First-principles data

| Crystal | Symmetry | Method | Result |
|---|---|---|---|
| MgV₂O₄ | Cm, #8 | r2SCAN+U | centroid of the Mg-projected phonon DOS 350 cm⁻¹; centroid of the V-projected phonon DOS 288 cm⁻¹; centroid of the O-projected phonon DOS 448 cm⁻¹ |
| Bi₆MnSe₁₀ | R-3m, #166 | r2SCAN+rVV10 | centroid of the phonon DOS 105 cm⁻¹; first-moment Debye temperature 202 K; maximum phonon gap width Δω_max 0 cm⁻¹; zero-point energy (ZPE) 19.6 meV/atom; cV(298 K) 0.197 kJ/(kg K) |
| AgMnCr₄S₈ | F-43m, #216 | r2SCAN | centroid of the Ag-projected phonon DOS 101 cm⁻¹; centroid of the Mn-projected phonon DOS 175 cm⁻¹; centroid of the Cr-projected phonon DOS 215 cm⁻¹; centroid of the S-projected phonon DOS 260 cm⁻¹ |
| Ca4RuO6 | R-3c | r2SCAN | centroid of the Ca-projected phonon DOS 222 cm⁻¹; centroid of the Ru-projected phonon DOS 262 cm⁻¹; centroid of the O-projected phonon DOS 387 cm⁻¹ |
| BaAg₅ | P6/mmm, #191 | r2SCAN | centroid of the Ba-projected phonon DOS 75 cm⁻¹; centroid of the Ag-projected phonon DOS 94 cm⁻¹ |
| Li₃GaN₂ (lithium gallium nitride) | Ia-3, #206 | r2SCAN | centroid of the Li-projected phonon DOS 453 cm⁻¹; centroid of the Ga-projected phonon DOS 228 cm⁻¹; centroid of the N-projected phonon DOS 478 cm⁻¹ |
| wurtzite lithium chloride | - | r2SCAN | centroid of the Li-projected phonon DOS 321 cm⁻¹; centroid of the Cl-projected phonon DOS 142 cm⁻¹ |
| titanite (calcium titanium silicate) | C2/c, #15 | r2SCAN | centroid of the Ca-projected phonon DOS 199 cm⁻¹; centroid of the Ti-projected phonon DOS 310 cm⁻¹; centroid of the Si-projected phonon DOS 579 cm⁻¹; centroid of the O-projected phonon DOS 476 cm⁻¹ |